Calculated properties

Calculations on a scandium-on-hafnium substitution complexed with a nitrogen-on-oxygen substitution in Hf1 O4 Zr1 (space group #7) (polar orthorhombic phase, Hf and Zr in alternate (001) planes, charge +3, at a 3-fold site of O, C1 symmetry, local vibrational mode: the highest of 2) with r2SCAN meta-GGA (remark: its lab check passed, but had no case like this) yield a harmonic frequency of 1121 cm⁻¹ and a ν̃_harm (¹⁴N → ¹⁵N at the defect's N) of 1098 cm⁻¹. With LC-ωPBE-D3(BJ)/SMD//B3LYP-D4, we obtain for the reaction in which OH⁻ cleaves the Sn–N bond of Sn(OH)3-NHSn(OH)3, a model fragment of an oxidised tin nitride surface, in an aqueous medium (hydrolysis reaction, 3 additional explicit waters, etchant concentration 1 mol/L) (remark: this method missed its lab check; the change with temperature is unreliable; the metal has fewer neighbors than in many solids, so may react far more easily than its film; the metal may hold too few waters; ωB97M-V's barriers on metals are below measured ones; forms with a further bridge, which can be much lower, were left out) a log10 of the per-bond transition state theory rate in s⁻¹ at 80 °C in 1 M etchant of 3.1. With PBE0-D3(BJ) on r2SCAN+rVV10 geometries, we obtain for one He atom in glassy Y2O3 (deepest energy well in a single cell, centered 1.78 Å from the closest atom of the undisturbed matrix, with a closest contact of 2.42 Å between He and O) (remark: not checked against measurements; a learned potential made the glass; bonds of the glass change; counted from a lower form of the glass) a gas insertion energy E_ins (w.r.t. the free gas, negative for binding) of 0.21 eV. Calculations on an interstitial Sr atom in phosphosilicate glass with P/Si ratio 1/8 (defect charge 0, energetically preferred site of each cell, arithmetic mean over cells) with r2SCAN meta-GGA (remark: the glass is a bond-switching model) yield a Q_B(Sr) of 1.70 e and a spin moment of the whole cell (N↑ − N↓) of 0.0 μB. Calculations on the decomposition of CHC* into C2* and H* over Si/Ti-terminated TiSi2(131) in the C54 phase (lattice constants ordered a < b < c) with harmonic transition-state theory on RPBE//rev-vdW-DF2 yield a log10 k_fwd (s⁻¹) at 200 °C of 3.5, a log10 k_fwd (s⁻¹) at 300 °C of 5.2, a log10 k_fwd (s⁻¹) at 400 °C of 6.4 and a log10 k_b (s⁻¹ per site, unit coverages) at 300 °C of 6.5. Calculations on adsorbed Ir(acac)3 → adsorbed Ir(CH3C(O)CC(CH3)O)(acac)2 + adsorbed H on Ir(211) pre-covered by H at 5.5 nm⁻² (1.82 nm² cell, acac: acetylacetonate) with rev-vdW-DF2 (remark: this method missed its lab check on clean surfaces' barriers; any barrier to entering the layer is left out) yield a TS energy vs. gas-phase reactant of -0.97 eV. Calculations on an In atom (bonded to 5 O; to 6 O without the defect; 3.72 Å from the defect) at an O vacancy holding one H (charge +1; as H on metal; the missing O was bonded to 1 In, 2 Ga and 1 Zn; nearest metals Ga at 1.8 Å, Zn at 2.2 Å, In at 2.4 Å, Ga at 3.1 Å and Zn at 3.5 Å) in amorphous mixed oxide of indium, gallium and zinc in the atomic proportions 2:3:1 with r2SCAN meta-GGA (remark: not checked against measurements; a learned potential made the glass; includes a lasting rearrangement of the glass; without the cell's charged background, about 0.2 eV higher per unit of positive charge; with the core hole its sign may differ) yield an initial-state chemical shift of the In 1s binding energy from its mean in the defect-free film of 0.15 eV and an initial-state contribution to the In 1s binding energy shift, referenced to the same atom with no defect present of 0.23 eV. With r2SCAN meta-GGA, we obtain for a Zn atom (bonded to 4 O; to 5 O without the defect; 2.16 Å from the defect) at an O vacancy holding one H (charge +1; as H on metal; the missing O was bonded to 2 Ga and 1 Zn; nearest metals Ga at 1.8 Å, Ga at 1.9 Å, Zn at 2.2 Å, Ga at 2.9 Å and Zn at 3.4 Å) in amorphous mixed oxide of indium, gallium and zinc in the atomic proportions 1:3:2 (remark: such values missed their lab check; a learned potential made the glass) a zinc-67 quadrupolar coupling C_Q of 51.2 MHz and an asymmetry parameter η of the electric field gradient tensor of 0.30. With r2SCAN+rVV10 with HSE06 band edges, we obtain for an iodine-on-tellurium substitution in Cd1 Mg3 Te4 (space group #215) (chemically ordered alloy) (remark: a further charge may be stable; this method missed its lab check) a highest stable charge state of 1 e and a minimum stable charge state of -1 e. Calculations on a phosphorus-on-indium antisite defect complexed with a phosphorus-on-indium antisite defect in zincblende InP (space group #216) (-1 charge state, S = 1/2, symmetry close to C1) with DD-PBE0 on HSE06 geometries (remark: this charge is never the stable one) yield a spin population summed over all In atoms of 0.23 electrons and a spin population summed over all P atoms of 0.77 electrons. Calculations on the ligand transfer F* + Ga(NMe2)3 → NMe2* + GaF(NMe2)2, which hands NMe2 to a top In atom (originally bonded to 6 F) on InF3(01-12) (1.17 nm² surface cell) with RPBE//r2SCAN+rVV10 (remark: r2SCAN+rVV10 missed its lab check on barriers; a higher saddle may lie on the way; a lower path may exist; a structure isn't fully relaxed; its electronic state is in doubt; the product has a lower form; the saddle may be that of another motion) yield an E_a,overall (largest rise from any state to a later one, incl. desorption) of 1.93 eV. Calculations on the etch step (*O)3SiCl + HF(g) + H2O(g) → (*O)2SiClF + *OH + H2O(g) (HF breaking the Si-O back bond, with H2O as the proton's relay) on chlorine-covered α-cristobalite SiO2(101) at 4.9 Cl atoms/nm² (1.63 nm² surface cell) with r2SCAN+rVV10 yield a zero-point vibrational energy (ZPVE) correction to the barrier height from the adsorbed state of 0.04 eV, a zero-point correction to the barrier measured from the separated reactants of 0.19 eV, a zero-point correction ΔE_ZPE to the adsorption energy of the co-adsorbed reactant pair of 0.15 eV and a ZPE correction to the reaction energy (separated reactants → separated products) of 0.11 eV. With ωB97X-D3(BJ), we obtain for the saddle point of the gas-phase PtF6 + HN(CH3)2 → Pt(N(CH3)2)F5 + HF protolysis step (on the singlet potential energy surface) (remark: spin-contaminated) a Pt-F distance (breaking bond) of 2.64 Å, a Pt-F Mayer bond order (breaking bond) of 0.17, a H-N distance (breaking bond) of 1.57 Å, a H-N Mayer bond order (breaking bond) of 0.13, a Pt···N separation in the nascent bond of 2.71 Å and a Mayer bond order of the forming Pt-N bond of 0.18. Calculations on a Cl atom (bonded to Hf of the surface) of reacted HCl (split into Cl (on Hf) and H (on O)) on F-terminated amorphous HfO2 (6.7 F nm⁻²) (adsorbed at a surface density of 0.84 × 10¹⁴ per cm²) with r2SCAN+rVV10 (remark: one small patch, and a learned potential made the glass; the surface is metastable, as it has a lower form; other products may be lower) yield a chlorine–hafnium bond distance to the surface of 2.44 Å and a z − z(top heavy atom of the adsorbate-free surface) of -1.2 Å. With DD-PBE0 on HSE06 geometries, we obtain for In on Ga's site next to Li on Ga's site in wurtzite GaN (space group P63mc) (charge -1, spin 1/2, about Cs symmetry, nucleus: N with 4 Ga at 1.95 to 1.96 Å, 2.98 Å from the atom with the most spin, mean of 2 alike) an isotropic ¹⁴N hfcc of 3.67 MHz, a ¹⁴N anisotropic hyperfine constant b (A∥ = a + 2b) of 2.64 MHz, an e²Qq/h (¹⁴N) of 0.23 MHz and a site spin magnetisation (Voronoi-cell integration) of 0.046 electrons. Calculations on diffusion of the Mo vacancy along the (112)[1-10] symmetric tilt grain boundary in C11b MoSi2 with RPBE (remark: not checked against measurements) yield a ΔE_seg (reference: same defect in bulk MoSi2, negative = segregation favored) of -0.87 eV. Calculations on the gas-phase dissociative electron attachment e⁻ + Y(NH2)(NEtMe)2 → Y(NH2)(NEtMe) + NEtMe⁻ with ωB97M-V//ωB97X-D3(BJ) (remark: not checked against measurements) yield a thermochemical threshold at 0 K of 3.03 eV. With HSE06 hybrid DFT, we obtain for oxygen vacancy near the interface of (0001)-oriented GaN with HfO2 (3.7 Å inside the a-HfO2 layer, measured from interface 1 with the Ga-face (0001) of GaN, site bonded to 3 Hf atoms) (remark: one site in one model; includes a wider rearrangement of the stack; not converged with the cell's size; a lower structure may be missing; this method missed its lab check) an effective U for charge state +1 of 0.36 eV. Calculations on Se-site Si in free-standing 1T-HfSe2 single layer with dielectric-dependent range-separated hybrid r2SCAN (remark: such values missed their lab check) yield a double acceptor level (-1/-2) above E_v of 1.56 eV, a double acceptor level (-1/-2) below E_c of 0.50 eV and a vacuum-referenced (-1/-2) charge transition level of -4.94 eV. Calculations on an O atom (bonded to 1 In and 2 Ga; 3.31 Å from the defect) at an O vacancy with two H 3.9 and 4.1 Å away (charge 0; as two H on metals; the missing O was bonded to 3 Ga; the metals nearest to the vacant site are Ga at 2.1 Å, Ga at 2.1 Å, Ga at 2.8 Å, Ga at 2.9 Å and Ga at 2.9 Å) in amorphous indium gallium oxide with an atomic In:Ga ratio of 1:5 with r2SCAN meta-GGA (remark: such values missed their lab check; a learned potential made the glass; includes a lasting rearrangement of the glass) yield an electric quadrupole coupling constant C_Q of the O-17 nucleus of 5.18 MHz and an asymmetry parameter η of the electric field gradient tensor of 0.41. With rev-vdW-DF2, we obtain for an ordered monolayer of the amine C18H39N (R-NH2 → RNH2*, R = octadecyl) on bare tetragonal W2N(001), of the β-Mo2N type (3.64 molecules per nm², 2 per cell) (remark: not checked against measurements; the uncoated surface has a lower, rebuilt form) a reaction energy per molecule relative to the uncoated surface and gas-phase molecules (negative = favorable) of -2.85 eV and a monolayer formation energy per unit area from the uncoated surface and the gas (negative if favourable) of -10.4 eV/nm². Calculations on the aqueous cleavage of the Si-H bond of Si-H at a corner of a ten-atom cage cut from silicon and capped with H, as on a (111) face (a cluster model of silicon) by HF with H3O⁺ (explicit solvation by 3 extra waters, 1 molar etchant in preassociated form, direct channel, not via an adduct) with ωB97M-V/SMD//B3LYP-D4 (remark: this method missed its lab check) yield an electronic energy of the pre-reaction complex with respect to the separated reactants of -23.3 kJ mol⁻¹, an electronic energy of the transition state relative to the separated reactants (Si-F forms, Si-H breaks and H transfer) of 89.3 kJ/mol and a product complex (PC) electronic energy relative to infinitely separated reactants of -67.3 kJ mol⁻¹. Calculations on gaseous MoCl3(NEt2) (name: trichloro(diethylamido)molybdenum) with G0W0@ωB97X-D3(BJ)//ωB97X-D3(BJ) (remark: not checked against measurements) yield a binding energy of occupied level 1, counted from the highest, with levels of like energy grouped of 8.1 eV, a binding energy of occupied level 2, counted from the highest, with levels of like energy grouped of 8.6 eV, a binding energy of occupied level 3, counted from the highest, with levels of like energy grouped of 9.9 eV, a binding energy of occupied level 4, counted from the highest, with levels of like energy grouped of 10.7 eV, a binding energy of occupied level 5, counted from the highest, with levels of like energy grouped of 11.0 eV and a binding energy of occupied level 6, counted from the highest, with levels of like energy grouped of 11.4 eV. With r2SCAN meta-GGA, we obtain for an O atom (bonded to 4 In; 3.89 Å from the defect) at an O vacancy holding one H (charge +1; as H on metal; the missing O was bonded to 4 In; nearest metals In at 2.1 Å, In at 2.2 Å, In at 2.4 Å, In at 2.8 Å and Zn at 3.7 Å) in amorphous In-Zn oxide (In:Zn = 2:1) (remark: such values missed their lab check; a learned potential made the glass; the structure isn't a minimum in HSE06) an electric quadrupole coupling constant C_Q of the O-17 nucleus of 3.04 MHz and an asymmetry parameter η of the electric field gradient tensor of 0.37.